Simulation summary

compound & space group & system & method & remark & result \\
\hline
hexagonal CuNi₂Ru & P6̄m2 & biaxially strained by +0.5% in the (112̄0) plane & r²SCAN & - & DOS near E_F (about ±0.2 eV) 0.987 states/eV per atom; avg. Fermi velocity v_F 3.459 10⁵ m/s; E_strained − E_unstrained 0.728 meV per atom; mean biaxial stress (tension positive) 1.930 GPa \\
Zr2Ru3GeSi3 & Amm2 & - & HSE12 & - & DOS near E_F (about ±0.2 eV) 0.277 states/eV per atom \\
Al4PAs2Sb & I-4 & on the lattice of Ga4PAs2Sb & HSE & - & calculated bandgap 1.7 eV \\
rhombohedral AsAuSr₂ & R3m & - & GGA-PBEsol & doubtful: the gap is so narrow that the bands may be inverted & orientationally averaged effective hole mass (harmonic average) 1.278 m0 \\
tetragonal Pt₂W & I4/mmm & - & TPSS & - & DOS near E_F (about ±0.2 eV) 0.580 states/eV per atom; avg. Fermi velocity v_F 2.296 10⁵ m/s \\
orthorhombic Br₃Cs₂IMg & Immm & - & PET-OMAD-S (machine-learned potential) & - & mean atomic volume 38 Å³/atom \\
cubic barium aluminum tantalate (Ba₂AlTaO₆) & Fm3̄m & - & GGA-PBEsol & - & lowest optical-branch frequency at the BZ center (negative for an imaginary mode) 135.1 1/cm; average ε_∞ 4.704; isotropic average of the lattice thermal conductivity tensor at 300 K 8.822 W/(m·K); orientation-averaged phonon thermal conductivity at 300 K for isotopically pure material 8.858 W/(m·K); zero-frequency electronic refractive index (directional average) 2.169; birefringence Δn (n_e − n_o) 0.000 \\
hexagonal Al₃Cu₂Y & P6/mmm & under +3% shear between [0001] and [112̄0] & r²SCAN & - & lowest optical-branch frequency at the BZ center (negative for an imaginary mode) 124.8 1/cm \\
cubic Ga₄InMgS₈ & F4̄3m & - & r²SCAN & - & mass per unit volume 3.990 g cm⁻³; average nearest-neighbor distance ⟨d_NN⟩ 2.453 Å; a-axis length 10.39 Å; mean distance between the sulfur site and the 4 closest atoms 2.480 Å \\
orthorhombic AuCuSr₂ & Amm2 & - & GGA-PBEsol & - & bulk elastic modulus 37 GPa \\
trigonal Al₂C₂Sr & P3̄m1 & - & GGA-PBEsol & - & Debye temperature derived from elastic moduli 701.3 K \\
Rb3LaI6 & C2/m & - & r²SCAN & - & formation enthalpy -1.9 eV/atom \\